Rb2Se2 (P-62m); r2SCAN+rVV10 with independent particles and HSE06's gap, where absorption reaches 1 per μm (remark: by direct transitions alone, 2.04 eV above the indirect gap); photon energy at which the absorption coefficient reaches 1 μm⁻¹ 3.92 eV
AgBrCl (P-1), wavelength: 633, thickness: 10; r²SCAN; minimum plasma energy over polarizations 0.39 eV; photon-energy span of the optically clear window above the lowest-lying plasmon mode 0.58 eV; optical reflectance for 633 nm light 33 %; plasmonic figure of merit −ε′/ε″ at 633 nm 0.21; lightness L* 66; CIELAB a* -5
Na2VBr2Cl2 (Cmmm); r2SCAN+U+rVV10; formation energy per atom -1.71 eV per atom
HgSb2S4 (C2/m); HSE06; computed band-gap energy 1.63 eV